r²SCAN+rVV10 run on Rb₃CaSn₂Br₉ in P-3m1 finished: E_form = -1.56 eV per atom
r²SCAN+rVV10 run on TlScGeSe3 in P21/m finished: Ge–Se nearest-neighbor distance = 2.46 Å, Sc–Se nearest-neighbor distance = 2.67 Å, Tl–Se nearest-neighbor distance = 3.18 Å
r²SCAN+rVV10 shifted to the HSE06 gap run on FrKH2 in R-3m finished: direct-transition absorption onset at α = 1 × 10⁴ cm⁻¹ = 3.13 eV, computed optical absorption onset relative to Eg = 0.07 eV, direct-transition absorption onset at α = 10 × 10⁴ cm⁻¹ = 3.74 eV, direct optical absorption coefficient α at λ = 589 nm = 0.00 per μm, ideal solar cell efficiency η (thickness L = 0.5 μm, direct absorption) = 3.3 %
r²SCAN run on V₂PdC in R-3m finished: worst-axis ρ0λ = 17.8 ×10⁻¹⁶ Ω m²
r²SCAN run on LiTlHgS₂ in C2/m finished: r2SCAN Eg w/o SOC = 1.33 eV
r²SCAN run on Ag₅BiSe₄ in Immm finished: bulk modulus divided by modulus of rigidity = 4.62, longitudinal sound velocity = 3.21 km s⁻¹, shear wave velocity = 1.32 km s⁻¹, average elastic wave velocity vm = 1.49 km s⁻¹, Debye temperature = 153 K, κph,min = 0.39 W m-1 K-1
HSE06 run on ScVF₆ in Fm-3m finished: computed energy band gap = 3.56 eV
r²SCAN run on SrC2O2N2 in R3c finished: principal component of the electric field gradient at the strontium site = -7.73 ×10²¹ V/m², EFG asymmetry (Sr) = 0.55, magnitude of e²qQ/h at the Sr site = 57.0 MHz, highest NQR transition frequency for Sr = 9.27 MHz
r²SCAN run on VMn₂Fe₅ in I4/mmm finished: interband part of Im ε(ω) at a photon energy of 0.5 eV = 53, interband part of Im ε(ω) at a photon energy of 0.75 eV = 52, interband part of Im ε(ω) at a photon energy of 1 eV = 49, interband part of Im ε(ω) at a photon energy of 1.25 eV = 40, interband part of Im ε(ω) at a photon energy of 1.5 eV = 29, interband part of Im ε(ω) at a photon energy of 2 eV = 23
r²SCAN+rVV10 run on Tl2(SH)Br in P21/m finished: energy above the convex hull = 14 meV/atom, cohesive energy of the solid = 2.87 eV per atom, ρ_calc = 6.70 g/cm3, formation energy with SOC = -0.494 eV per atom
r²SCAN+rVV10 run on CsC₃N₃Se₃ in C2/c finished: E_form = 0.12 eV per atom
r²SCAN run on Ba₃InTi₂O₉ in P-3m1 finished: principal component of the electric field gradient at the indium site = -1.12 ×10²¹ V/m², EFG asymmetry (In) = 0.00, magnitude of e²qQ/h at the In site = 21.0 MHz, highest NQR transition frequency for In = 3.50 MHz, principal component of the electric field gradient at the titanium site = 0.49 ×10²¹ V/m², EFG asymmetry (Ti) = 0.00